First-principles data

Within r2SCAN meta-GGA, interfacial tin impurity on silicon lattice sites, NiSi2(001) on Si(001) (1.69×10¹⁴ per cm²) (remark: an idealized interface; this method failed its lab check) is found to have an interface segregation energy E_seg with respect to bulk Si of -0.02 eV, a segregation energy E_seg from the NiSi2 interior of -0.80 eV, a partition energy ΔE_part (NiSi2 − Si) of 0.78 eV and an electron Schottky barrier height shift, doped minus undoped of -0.03 eV.